First-principles data

Task: estimate the MS2 result for Re substituting for Ga (ReGa) in spinel zinc gallate (x_Re = 25%) (remark: doubtful: the moment doesn't fit the electron count, so bands are partly filled on this k-mesh).
Answer: net μ_spin per cell 2.139 μB and max. atomic spin moment ms 1.699 μB

Q: What does PET-MAD-S 1.6 (machine-learned potential) give for a neutral missing Ti atom (VTi) (site 1 of 4) in titanium tungsten aluminum carbide Ti4WAl2C3 (R3m, #160) (40-atom host supercell, chemical potentials taken from the elemental phases)?
A: The E_form is 6.1 eV.

Q: What does r2SCAN+SOC give for Pt1 Sb1 Se1 (P213, #198)?
A: The D(E) averaged from about 0.4 eV below to about 0.4 eV above EF is 0.408 states/eV per atom.

Task: estimate the DFT-r2SCAN result for a neutral missing P atom (VP) in magnesium iridium phosphide MgIrP (Pnma, #62) (24-atom simulation cell).
Answer: average outward movement of the atoms coordinating the defect site -0.062 Å and maximum atomic displacement in the host lattice 0.494 Å

Q: What does DFT-HSE06 give for Pb substituting for Sn in In3Sn (P4/mmm) (1 in 8) (remark: doubtful: the cells may differ in a second way, such as a distortion that only some of them made, so their differences needn't come from the stated change)?
A: The ΔE_sub is -0.1 eV.

Task: estimate the PBEsol+DMFT result for Al substituting for Ni (AlNi) in Fe-Pt-Ni compound FePt2Ni (P4/mmm, #123) (1 out of 8).
Answer: highest long-lived on-site d-electron moment in the paramagnetic (PM) phase 2.759 μB and instantaneous d-shell moment (maximum over sites) 2.932 μB

Task: estimate the DFT-r2SCAN result for the (110) surface of Fe-Pt-Zn compound FePt5Zn4 (P4/mmm, #123) (thickness t = 7.9 Å).
Answer: surface formation energy 1.9 J/m2

Task: estimate the DFT-HSE06 result for the (100) surface of Al3 As3 In2 P2 (Imm2, #44) (thickness t = 4.1 Å).
Answer: VBM depth below vacuum 5.7 eV

Task: estimate the DFT-r2SCAN result for a neutral missing Mg atom (VMg) (4-fold site) in magnesium boron nitride (P4/mmm, #123) (56-atom simulation cell).
Answer: net μ_spin per cell 2 μB and max. atomic spin moment ms 0.313 μB

Q: What does OFR2 give for La3AlO (Pm-3m)?
A: The D(E) averaged from about 0.4 eV below to about 0.4 eV above EF is 0.703 states/eV per atom.

Q: What does optB88-vdW give for the (001) surface of BaAgI3 (C2/m) (20.3 Å film)?
A: The electron affinity (EA) is 2.8 eV.

Task: estimate the PBE0 result for Se substituting for S (SeS) (next to 1 Ag, 1 Ga and 2 Zn) in silver zinc gallium sulfide AgZnGaS3 (Cm, #8) (1 out of 18).
Answer: calculated largest gap near EF 2.542 eV and calculated E_LUMO − E_HOMO 2.542 eV